## a-Ge<sub>33.33</sub>O<sub>66.67</sub>, germanium-site zinc (ZnGe), mean over sites
HSE results
remark: this method missed its lab check; a learned potential made the glass; only 3 of 6 sites gave a value
vertical charge transition level above the VBM, charge -1 to 0: 0.84 eV
vertical trap depth below the conduction band edge for q = -1 → 0: 4.44 eV